Calculated properties

With r2SCAN meta-GGA, we obtain for wurtzite GaN with Zn on 8.33% of the cation sites and Ge on 8.33% of the cation sites (stress-free, one quasi-random Ga40Zn4Ge4N48 cell) (remark: the same calculation in r2SCAN+rVV10 missed its lab check) an ε_∞,⊥ of 5.50 and an ε∞ (E ∥ c) of 5.69. With r2SCAN meta-GGA, we obtain for Ca/Ti co-substituted wurtzite AlN with cation-site fractions of 8.33% Ca and 8.33% Ti ((0001) epitaxial film, +2% biaxial strain, alloy modeled by one Al40Ca4Ti4N48 SQS) (remark: the same calculation in r2SCAN+rVV10 missed its lab check) an ε_∞,⊥ of 4.75 and an ε∞ (E ∥ c) of 5.01. Calculations on wurtzite AlN with Zn on 16.7% of the cation sites and Ti on 16.7% of the cation sites ((0001) film at +1% biaxial strain, one quasi-random Al32Zn8Ti8N48 cell) with DFT-LDA (remark: the same calculation in r2SCAN+rVV10 missed its lab check) yield an ε_∞,⊥ of 5.75 and an ε∞ (E ∥ c) of 6.15. Calculations on Ca/Ge co-substituted wurtzite AlN with cation-site fractions of 8.33% Ca and 8.33% Ge (fully relaxed, single Al40Ca4Ge4N48 SQS) with DFT-LDA (remark: the same calculation in r2SCAN+rVV10 missed its lab check) yield an ε_∞,⊥ of 4.75 and an ε∞ (E ∥ c) of 4.95. With DFT (PBEsol), we obtain for Ga/Lu co-substituted wurtzite AlN with cation-site fractions of 16.7% Ga and 16.7% Lu (fully relaxed, single Al32Ga8Lu8N48 SQS) (remark: the same calculation in r2SCAN+rVV10 missed its lab check) an ε_∞,⊥ of 5.26 and an ε∞ (E ∥ c) of 5.44. With r²SCAN+rVV10, we obtain for Mg/Nb co-substituted wurtzite GaN with cation-site fractions of 25% Mg and 12.5% Nb (fully relaxed, single Ga30Mg12Nb6N48 SQS) (remark: this method missed its lab check) an ε_∞,⊥ of 5.73 and an ε∞ (E ∥ c) of 5.99. With r²SCAN+rVV10, we obtain for wurtzite GaN with 25% Gd on the cation sublattice (fully relaxed, single Ga36Gd12N48 SQS) (remark: this method missed its lab check) an ε_∞,⊥ of 6.09 and an ε∞ (E ∥ c) of 6.14. With DFT (PBEsol), we obtain for wurtzite AlN with Y on 33.3% of the cation sites ((0001) film at +1% biaxial strain, one quasi-random Al32Y16N48 cell) (remark: the same calculation in r2SCAN+rVV10 missed its lab check) an ε_∞,⊥ of 5.68 and an ε∞ (E ∥ c) of 5.80. Calculations on wurtzite GaN with compensating vacancies on 2.08% of the cation sites and compensating vacancies on 2.08% of the N sites (stress-free, Ga47N47 cell) with DFT (PBEsol) (remark: the same calculation in r2SCAN+rVV10 missed its lab check; the gap is narrow, which makes responses unsure) yield an ε_∞,⊥ of 6.28 and an ε∞ (E ∥ c) of 6.27. Calculations on wurtzite Al0.75Sc0.25N with 8.33% Y on the cation sublattice ((0001) epitaxial film, +1% biaxial strain, alloy modeled by one Al32Sc12Y4N48 SQS) with r2SCAN meta-GGA (remark: the same calculation in r2SCAN+rVV10 missed its lab check) yield an ε_∞,⊥ of 5.03 and an ε∞ (E ∥ c) of 5.23. Calculations on wurtzite ZnO with Be on 8.33% of the cation sites ((0001) film at 0% biaxial strain, one quasi-random Zn44Be4O48 cell) with DFT (PBEsol) (remark: the same calculation in r2SCAN+rVV10 missed its lab check) yield an ε_∞,⊥ of 4.83 and an ε∞ (E ∥ c) of 4.92. Calculations on wurtzite ZnO with 16.7% Be on the cation sublattice (fully relaxed, single Zn40Be8O48 SQS) with DFT-LDA (remark: the same calculation in r2SCAN+rVV10 missed its lab check) yield an ε_∞,⊥ of 4.40 and an ε∞ (E ∥ c) of 4.50. With DFT (PBEsol), we obtain for wurtzite AlN with 16.7% B on the cation sublattice ((0001) epitaxial film, +1% biaxial strain, alloy modeled by one Al40B8N48 SQS) (remark: the same calculation in r2SCAN+rVV10 missed its lab check) an ε_∞,⊥ of 4.73 and an ε∞ (E ∥ c) of 4.90. With HSE06 hybrid DFT, we obtain for wurtzite Al0.83Sc0.17N with 8.33% Gd on the cation sublattice (fully relaxed, single Al36Sc8Gd4N48 SQS) (remark: the same calculation in r2SCAN+rVV10 missed its lab check) an ε_∞,⊥ of 4.71 and an ε∞ (E ∥ c) of 4.89. With r2SCAN meta-GGA, we obtain for wurtzite AlN with 8.33% La on the cation sublattice (fully relaxed, single Al44La4N48 SQS) (remark: the same calculation in r2SCAN+rVV10 missed its lab check) an ε_∞,⊥ of 4.65 and an ε∞ (E ∥ c) of 4.80. With DFT-LDA, we obtain for wurtzite ZnO with 25% Ca on the cation sublattice (fully relaxed, single Zn36Ca12O48 SQS) (remark: the same calculation in r2SCAN+rVV10 missed its lab check) an ε_∞,⊥ of 4.32 and an ε∞ (E ∥ c) of 4.36. Calculations on wurtzite Al0.67Sc0.33N in which Ti replaces 2.08% of the cations and C replaces 2.08% of the anions (fully relaxed, single Al31Sc16TiCN47 SQS) with HSE06 hybrid DFT (remark: the same calculation in r2SCAN+rVV10 missed its lab check) yield an ε_∞,⊥ of 4.87 and an ε∞ (E ∥ c) of 5.08. With DFT (PBEsol), we obtain for wurtzite ZnO with 16.7% Mg on the cation sublattice ((0001) epitaxial film, 0% biaxial strain, alloy modeled by one Zn40Mg8O48 SQS) (remark: the same calculation in r2SCAN+rVV10 missed its lab check) an ε_∞,⊥ of 4.55 and an ε∞ (E ∥ c) of 4.65. With DFT-LDA, we obtain for Ca/Zr co-substituted wurtzite Al0.75Sc0.25N with cation-site fractions of 2.08% Ca and 2.08% Zr (fully relaxed, single Al34Sc12ZrCaN48 SQS) (remark: the same calculation in r2SCAN+rVV10 missed its lab check) an ε_∞,⊥ of 5.28 and an ε∞ (E ∥ c) of 5.53. Calculations on wurtzite Al0.67Sc0.33N with 4.17% of the anions replaced by P (fully relaxed, single Al32Sc16P2N46 SQS) with DFT-LDA (remark: the same calculation in r2SCAN+rVV10 missed its lab check) yield an ε_∞,⊥ of 5.60 and an ε∞ (E ∥ c) of 6.08. With r²SCAN+rVV10, we obtain for wurtzite Al0.75Sc0.25N with 16.7% Y on the cation sublattice ((0001) epitaxial film, -3% biaxial strain, alloy modeled by one Al28Sc12Y8N48 SQS) (remark: this method missed its lab check) an ε_∞,⊥ of 5.25 and an ε∞ (E ∥ c) of 5.39. With r²SCAN+rVV10, we obtain for Be-substituted wurtzite Al0.67Sc0.33N, 6.25% on cation sites, with 2.08% of N sites vacant to compensate (fully relaxed, single Al29Sc16Be3N47 SQS) (remark: this method missed its lab check) an ε_∞,⊥ of 5.02 and an ε∞ (E ∥ c) of 5.28. Calculations on wurtzite AlN with 8.33% Ga on the cation sublattice (fully relaxed, single Al44Ga4N48 SQS) with r²SCAN+rVV10 (remark: this method missed its lab check) yield an ε_∞,⊥ of 4.28 and an ε∞ (E ∥ c) of 4.46. With DFT (PBEsol), we obtain for wurtzite ZnO with 25% Be on the cation sublattice (fully relaxed, single Zn36Be12O48 SQS) (remark: the same calculation in r2SCAN+rVV10 missed its lab check) an ε_∞,⊥ of 4.31 and an ε∞ (E ∥ c) of 4.41.